Calculated properties

crystal & symmetry & method & Debye temperature from elastic constants [K] \\
\hline
RbMgBi & P4/nmm & GGA-PBEsol & 157.8 \\